DFT results

Crystal	Symmetry	Case	Functional	Remark	Substitution energy [eV]
ordered In0.875Al0.125As	I-4m2	Cd_In center (site 2 of 2), 1-in-14 replacement	DFT-PBEsol	doubtful	0.79
InGa5Sb6	P-4m2	Hg_Ga center (site 3 of 3), 1-in-10 replacement	PET-OMAD-S (machine-learned potential)	-	0.77
CaPt2GaSi	Cmme	Zn_Pt center (5-fold site), 1-in-12 replacement	SevenNet-0 (machine-learned potential)	-	1.54
beta-As2Te3	-	Y_Te center (3-fold site), 1-in-21 replacement	r2SCAN+D3(BJ)	-	-2.09